Simulation summary

With hybrid DFT (HSE06), we obtain for C on O's site next to N on O's site in α-Al2O3 [R-3c] (charge +1, spin 1, about C1 symmetry, nucleus: Al with 5 O at 1.84 to 2.00 Å and 1 C at 2.14 Å, 2.14 Å from the atom with the most spin) (remark: the ground state is unsure; the sign means little, as η is near 1) a ²⁷Al nuclear quadrupole coupling constant (NQCC) of 2.96 MHz and an asymmetry parameter η of 0.97.

With PBEsol on HSE06 geometries, we obtain for As on Al's site in wurtzite AlN [P63mc] (charge -1, spin 1/2, about Cs symmetry, nucleus: Al with 4 N at 1.82 to 1.91 Å, 3.43 Å from the atom with the most spin) (remark: this charge is never the stable one) a ²⁷Al nuclear quadrupole coupling constant (NQCC) of -4.30 MHz and an atomic spin population (Voronoi partitioning) of 0.010 electrons.

With r2SCAN on HSE06 geometries, we obtain for an Al–Cu defect pair (Al_Si–Cuᵢ) in low quartz (silicon(IV) oxide) (charge -1, spin 1/2, about C2 symmetry, nucleus: Al with 4 O at 1.69 to 1.75 Å, part of the defect, 2.7 Å from the atom with the most spin) (remark: this charge is never the stable one) a ²⁷Al nuclear quadrupole coupling constant (NQCC) of -7.54 MHz and an atomic spin population (Voronoi partitioning) of 0.002 electrons.

With PBEsol on HSE06 geometries, we obtain for an Al–vacancy defect pair (Al_Zn–V_In) in monoclinic indium gallium zinc oxide [P2/m] (Ga and Zn ordered in rows, charge -1, spin 1/2, on the In site with 6 O at a mean 2.19 Å, about Cs symmetry, nucleus: Al with 4 O at 1.75 to 1.84 Å, part of the defect, 5.74 Å from the atom with the most spin) a ²⁷Al nuclear quadrupole coupling constant (NQCC) of -2.27 MHz and an atomic spin population (Voronoi partitioning) of 0.000 electrons.

Calculations on Al on Hf's site in HfZrO4 [Pc] (polar orthorhombic phase, Hf and Zr in alternate (001) planes, charge 0, spin 1/2, about C1 symmetry, nucleus: Al with 6 O at 1.90 to 2.00 Å, part of the defect, 1.97 Å from the atom with the most spin) with PBEsol on HSE06 geometries (remark: a lower, rearranged state exists) yield a ²⁷Al nuclear quadrupole coupling constant (NQCC) of 3.15 MHz and an atomic spin population (Voronoi partitioning) of -0.007 electrons.

With r2SCAN on HSE06 geometries, we obtain for an Al–C defect pair (Al_Si–Cᵢ) in c-elemental silicon (charge 0, spin 1/2, about C2v symmetry, nucleus: Al with 1 C at 1.88 Å and 2 Si at 2.35 Å, part of the defect, 1.88 Å from the atom with the most spin) a ²⁷Al nuclear quadrupole coupling constant (NQCC) of 35.1 MHz and an atomic spin population (Voronoi partitioning) of 0.003 electrons.

Calculations on Si-site Al in 4H-carborundum (4H polytype, charge 0, spin 1/2, on the hexagonal site of Si, about C1 symmetry, nucleus: Al with 4 C at 1.97 to 2.01 Å, part of the defect, 2.01 Å from the atom with the most spin) with r2SCAN on HSE06 geometries (remark: the cell is far too small for this state; sensitive to the k-mesh) yield a ²⁷Al nuclear quadrupole coupling constant (NQCC) of 3.19 MHz and an atomic spin population (Voronoi partitioning) of 0.011 electrons.

Calculations on an Al–H defect pair (Al_Si–Hᵢ) in orthorhombic disilicon dinitride oxide [Cmc2₁] (charge -1, spin 1/2, about C1 symmetry, nucleus: Al with 1 O at 1.71 Å and 3 N at 1.83 to 1.84 Å, part of the defect, 3.29 Å from the atom with the most spin) with PBEsol on HSE06 geometries (remark: this charge is never the stable one) yield a ²⁷Al nuclear quadrupole coupling constant (NQCC) of 2.58 MHz and an atomic spin population (Voronoi partitioning) of 0.000 electrons.